Calculated properties

* NiCp2 adsorbed on bare C54-TiSi2(001), adsorbed without dissociation, 0.64/nm²: r2SCAN+rVV10 (remark: partly dissociated, with a bond stretched by over 18%; the thin slab distorts; the surface is metastable, as it has a lower form; a bond of the surface opens) largest Δr(C–C) upon adsorption -0.015 Å
* Cu2O (space group Pn-3m), interstitial H, net spin 0 μB at charge +1 and 1 μB at charge 0, in a metastable form at charge 0: HISS (remark: such values missed their lab check) Franck-Condon photoionization energy for electron release from charge 0 1.79 eV, vertical emission energy for radiative hole capture at charge state 0 1.07 eV
* alpha-quartz SiO2 (space group P3221), S on O's site, charge 0, C1 symmetry, atom: the defect's S, with 2 Si as neighbours: r²SCAN Si–S–Si bond angle 113 degrees
* oxygen-vacancy–nitrogen complex near the interface of an amorphous SiO2 film on amorphous InGaZnO4, distance from interface 2 into the amorphous InGaZnO4: 1.2 Å: HSE (remark: one site in one model; the defect moves or rebonds away from this site; this method missed its lab check) isotropic N-14 hyperfine coupling constant of the atom with the largest spin density, charge state +4 52.0 MHz
* the aqueous equilibrium [InBr(H2O)5]²⁺ + Br⁻ ⇌ [InBr2(H2O)4]⁺ + H2O: DLPNO-CCSD(T)/CBS//B3LYP-D4 plus ωB97M-V/SMD solvation with no outer waters (remark: the same calculation in ωB97M-V/SMD missed its lab check; the method's mean absolute error on like measurements is 9.5 log units) log K for binding at 25 °C 11.5
* reaction of WO(OH)2Cl2 with H2O to form WO(OH)3Cl and HCl in the gas phase: transition-state theory with Eckart tunneling on PBE0-D3(BJ)//ωB97X-D3(BJ) (remark: the same calculation in ωB97M-V missed its lab check on rates) log₁₀ of the rate coefficient in cm³ molecule⁻¹ s⁻¹ at 100 °C in the high-pressure limit -14.4, log₁₀ of the rate coefficient in cm³ molecule⁻¹ s⁻¹ at 200 °C in the high-pressure limit -14.3, log₁₀ of the rate coefficient in cm³ molecule⁻¹ s⁻¹ at 300 °C in the high-pressure limit -14.2, log₁₀ of the rate coefficient in cm³ molecule⁻¹ s⁻¹ at 400 °C in the high-pressure limit -14.0
* the aqueous cleavage of the Si-O bond of Si(CH2OH)(OH)2-OSiH3 (a cluster model of a low-k film or a silane's monolayer) by H3PO4, 3 further explicit waters, etchant at 1 mol/L, associative path: PBE0-D3(BJ)/SMD//B3LYP-D4 (remark: this method missed its lab check; in ωB97M-V/SMD it lies below a neighboring minimum, so is no barrier from that side) Gibbs free energy change at 25 °C from the separated reactants to transition state 1 (Si-O bond-forming step) 43.7 kJ/mol
* cubic Y2O3 (space group Ia-3), Ge on Y's site next to Ge on Y's site, charge -1, spin 1/2, on the Y site with 6 O at a mean 2.28 Å and the Y site with 6 O at a mean 2.28 Å, about C1 symmetry, nucleus: Ge with 3 O at 1.92 to 2.03 Å, part of the defect, 3.73 Å from the atom with the most spin: PBEsol on HSE06 geometries (remark: this charge is never the stable one; the isotropic part lacks core polarization) ⁷³Ge isotropic HF parameter a -2.44 MHz, anisotropic ⁷³Ge hyperfine coupling constant b (A∥ = a + 2b) -0.13 MHz
* amorphous In-Ga-Zn oxide (In:Ga:Zn = 1:4:1), O atom (bonded to 1 In, 1 Ga and 1 Zn; 3.00 Å from the defect) at an O vacancy (charge 0; the missing O was bonded to 1 In and 2 Ga; nearest metals Ga at 1.3 Å, In at 1.9 Å, Ga at 2.0 Å, Zn at 3.3 Å and Ga at 3.4 Å): r²SCAN (remark: such values missed their lab check; a learned potential made the glass) ¹⁷O NMR quadrupolar coupling parameter C_Q 5.28 MHz, quadrupolar asymmetry 0.39
* gaseous W(CH3CH2O)Cl4: ωB97X-D3(BJ) magnitude of the dipole moment 4.71 D
* bare Ir(111), ordered monolayer of the phosphonic acid C12H11O3P (R-PO(OH)2 → RPO3H* + ½ H2, R = biphenyl-4-yl), 5.24 molecules per nm², 2 per cell: rev-vdW-DF2 avg. no. of bonds to substrate 3 per molecule, mean bonding distance between oxygen in the molecule and iridium in the surface 2.28 Å
* IrO2(110)-supported W_5 cluster (bare support), lowest-energy flat-lying configuration: r2SCAN+rVV10 (remark: the thin slab distorts) r_min(W-W) within the cluster 2.40 Å, nearest-neighbor distance to a surface O atom 1.93 Å, Q_Bader of the cluster 4.42 e, ms of the cluster (Hirshfeld, net) 1.4 μB, energy to detach the cluster from the support with its shape held frozen (positive if bound) 21.41 eV